When LaRhSiO5 (No. 19) (no spin) is calculated with r2SCAN, the ΔHf is -2.6 eV/atom. When Bi2WTe5 (No. 2) is calculated with r2SCAN+rVV10, the cell volume per atom is 34 Å³ per atom. We ran AFQMC on cohesion (with the RPA's size correction) on LiHgO (No. 139) and found that its cohesive energy from auxiliary-field quantum Monte Carlo is 2.82 eV/atom and its proportion of the cohesion energy arising from correlation effects is 50 %. We ran r2SCAN on CuAuGa2Al2 (No. 99) and found that its net spin moment is 0.0 μB/atom. When TiMnFeGa (No. 216) is calculated with r2SCAN+rVV10, the crystal density is 7.02 g cm⁻³, the atomisation energy per atom is 4.36 eV/atom and the density of states at the Fermi level is 0.494 per eV per atom. When the (011) surface of Mg2SiO4 (Pbam) is calculated with r2SCAN, the surface energy γ is 1.4 J m-2. When Ti2Ni3Bi3 (Cc) is calculated with r2SCAN+rVV10, the ΔHf is -0.2 eV/atom. We ran r2SCAN+rVV10 on Cu3SnTe4 (No. 121) (no spin) and found that its crystal density is 6.27 g cm⁻³, its atomisation energy per atom is 3.39 eV/atom and its density of states at the Fermi level is 0.392 per eV per atom. We ran r2SCAN on ZrWO2N2 (No. 4) and found that its ΔHf is -1.9 eV/atom. We ran r2SCAN on MgTaO (No. 8) and found that its ΔHf is -1.9 eV/atom. We ran r2SCAN on Ho4Ga2AlSi2 (No. 38) (remark: 4f moments left out; the magnetic order is undecided) and found that its maximum local moment m_max is 0.06 μB, its μ_0M_s is 0.02 T and its absolute spin polarisation at the Fermi level is 20 %. When Y2TiN2 (No. 11) is calculated with r2SCAN, the maximum local moment m_max is 0.54 μB, the μ_0M_s is 0.00 T, the absolute spin polarisation at the Fermi level is 0.00 % and the ferromagnetic stabilization energy relative to the lowest competing magnetic order is -50 meV per magnetic atom. We ran r2SCAN+rVV10 on BiOS (No. 2) and found that its crystal density is 7.29 g cm⁻³ and its energy above the convex hull of competing phases is 25 meV per atom. We ran r2SCAN+U on Sr2LaMn2FeO9 (No. 165) and found that its cell volume per atom is 11 Å³ per atom. When Sc2Mn5 (No. 1) is calculated with r2SCAN, the ΔHf is -0.1 eV/atom. We ran r2SCAN on (NO2)2Zr4(NO3)(PO4)2(OH)F10 (No. 1) and found that its elastic shear modulus is 10 GPa and its Young's modulus is 26 GPa. When Ti3Se (Pm-3n) is calculated with r2SCAN (remark: the magnetic order is undecided), the maximum local moment m_max is 0.21 μB, the μ_0M_s is 0.00 T, the absolute spin polarisation at the Fermi level is 0.00 % and the ferromagnetic stabilization energy relative to the lowest competing magnetic order is -2 meV per magnetic atom. When FePdSi (No. 62) is calculated with r2SCAN, the ΔHf is -0.3 eV/atom. When LaCu2Au4 (No. 62) is calculated with r2SCAN, the net spin moment is 0.0 μB/atom. We ran r2SCAN+DMFT at 600 K with a fixed double counting on Mn5Ni5Ga2 (No. 38) (double counting: fixed, bands: r2scan, kelvin: 600) and found that its minimum of the magnetic-ion character at the VBM and at the CBM (DMFT, 0 if gapless or if the gap is set by a wide band) is 0.00 % and its DMFT lasting moment m averaged over the Mn sites is 3.56 μB. When Ba2Sb2Te5 (I4/mmm) is calculated with r2SCAN, the cell volume per atom is 36 Å³ per atom. We ran r2SCAN on Fe7Co2Be3 (No. 71) and found that its maximum local moment m_max is 2.72 μB, its μ_0M_s is 1.86 T, its absolute spin polarisation at the Fermi level is 36 % and its ferromagnetic stabilization energy relative to the lowest competing magnetic order is 80 meV per magnetic atom. We ran r2SCAN on Ta3W (No. 71) and found that its crystal density is 17.30 g cm⁻³, its energy above the convex hull of competing phases is -2 meV per atom, its atomisation energy per atom is 8.02 eV/atom and its density of states at the Fermi level is 0.86 per eV per atom. We ran r2SCAN on the (1 1 1) facet of Ti2ON2 (No. 73) and found that its VBM depth below vacuum is 6.0 eV. When Fe2GeN (P63/mmc) is calculated with a learned potential, on a structure that the potential relaxed and DFT didn't, the MLIP-relaxed volume (no DFT relaxation) is 10.59 Å³ per atom, the energy of formation ΔEf from a machine-learned interatomic potential at the geometry optimized with that potential rather than DFT is 0.080 eV/atom and the MLP-predicted formation energy with respect to competing phases for a structure relaxed by the MLP only, without DFT is 186 meV per atom. We ran r2SCAN+rVV10 on IrZn2Sb (No. 185) and found that its crystal density is 10.65 g cm⁻³, its energy above the convex hull of competing phases is 228 meV per atom, its atomisation energy per atom is 3.53 eV/atom and its density of states at the Fermi level is 0.34 per eV per atom. When Li2MgTi3Sb2Te3 (No. 186) is calculated with r2SCAN, the maximum local moment m_max is 1.30 μB, the μ_0M_s is 0.00 T, the absolute spin polarisation at the Fermi level is 0.00 % and the ferromagnetic stabilization energy relative to the lowest competing magnetic order is -58 meV per magnetic atom. When TeO2 (paratellurite, P41212) is measured, the density is 6 g/cm³ (293 K). When tellurium dioxide (TeO2) (No. 225) is calculated with r2SCAN+D4, the crystal density is 7.04 g cm⁻³. We ran r2SCAN on germanium diphosphide (GeP2) (No. 62) and found that its net spin moment is 0.0 μB/atom. When sarcopside-type nickel phosphate (No. 14) is calculated with r2SCAN+U, the decomposition energy per O2 released is 5.73 eV per molecule and the relative mass loss Δm/m0 for the first O2 release step is 4.4 %. We ran r2SCAN on LuVGe (No. 139) and found that its B0 is 93 GPa. We ran r2SCAN+rVV10 on Ag2MgO2 (No. 2) and found that its cell volume per atom is 14 Å³ per atom.